Calculated properties

At the r²SCAN level, B₈CdCo₈Mg in Pmmn shows a formation energy per atom of -0.2 eV atom⁻¹.
According to r²SCAN, Ni₃Sc in R3̄m has a volumetric mass density of 7.12 g/cc, a ΔE vs. competing phases of -9 meV atom⁻¹, a cohesive energy of 4.90 eV atom⁻¹ and a density of states at the Fermi level of 0.81 per eV per atom.
At the r²SCAN level, Rh₃Sb₄Th₃ in I4̄3d shows an average volume per atom of 24 Å^3/atom.
According to r²SCAN, Na2BaCrO5 in I4/mcm has a volumetric mass density of 3.93 g/cc, a ΔE vs. competing phases of 44 meV atom⁻¹, a cohesive energy of 4.61 eV atom⁻¹ and a density of states at the Fermi level of 0.19 per eV per atom.
According to r²SCAN, B₄ReU in P3̄m1 has an average volume per atom of 10 Å^3/atom.
At the HSE06 level, B₃In₂O₉Y in C2/c shows a calculated energy gap of 5.3 eV.
At the r²SCAN level, potassium hexafluorocuprate(III) (K₃CuF₆) in Ia3̄ (remark: the magnetic order is undecided) shows a total magnetic moment per atom of 0.2 Bohr magnetons per atom.
According to r²SCAN+rVV10, a (100)-oriented Cs₂F₂O₁₁Sr₃Ti₄ surface in Fmm2 has an ionisation energy of 2.6 eV.
According to r²SCAN, BiHf₃N₂ in P6₃/mmc has a total magnetic moment per atom of 0.0 Bohr magnetons per atom.
According to r²SCAN+rVV10, Cl₁₀HfMo₃ in C2/m has a formation energy per atom of -1.5 eV atom⁻¹.
According to r²SCAN, F₆MgO₆Rb₄W₂ in R3̄m has an average volume per atom of 15 Å^3/atom.
At the HSE06 level, MgO₅Zn₄ in Pna2₁ shows a formation energy per atom of -1.8 eV atom⁻¹.